Computed values

Within r2SCAN, Cd1 Pb3 Se8 Zn4 (P3m1) is found to have an average electron effective mass of 0.94 m0.
AgGaS$_2$ (AGS) (P3m1) (under uniaxial strain of +3% in the [11$\bar{2}$0] direction) was studied in GLLB-SC (remark: doubtful: the cells may differ in a second way, such as a distortion that only some of them made, so their differences needn't come from the stated change), where its average electron effective mass equals 0.47 m0.
Within N12, Cs3 K1 O6 Rb2 (Imm2) (+1.2% (001) biaxial strain) is found to have an average electron effective mass of 0.67 m0.
Kr (Fm-3m) was studied in LDA, where its average electron effective mass equals 0.51 m0. Experiment gives Kr (solid, Fm-3m) an electron mass of 0.5 m_e (from Wannier series of methyl iodide impurity, impurity absorption spectra).
Within PBEsol, LiNbO3-type zinc metagermanate (R3c) (pressurized to 1.5 GPa) is found to have an average electron effective mass of 0.22 m0.
Within r2SCAN, Cl4 Co1 Cu2 (I$\bar{4}$2m) (remark: doubtful) is found to have an average electron effective mass of 4.76 m0.
Within HLE17, fergusonite lutetium orthoniobate (C2/c) is found to have an average electron effective mass of 2.57 m0.
palmierite-type Ba$_3$Nb$_2$O$_8$ was studied in r2SCAN, where its average electron effective mass equals 0.45 m0.
C$_6$H$_6$BIO$_2$ (P$\bar{1}$) was studied in r2SCAN, where its average electron effective mass equals 1.78 m0.
Within r2SCAN, Cu1 Mg1 Rb1 Te2 (I$\bar{4}$m2) is found to have an average electron effective mass of 0.20 m0.
C$_6$H$_5$NO$_3$ (P2$_1$/m) (pressurized to 1 GPa) was studied in r²SCAN+D3(BJ)-ATM, where its average electron effective mass equals 1.90 m0.
K2RuH6 (P-3m1) was studied in PBEsol, where its average electron effective mass equals 0.90 m0.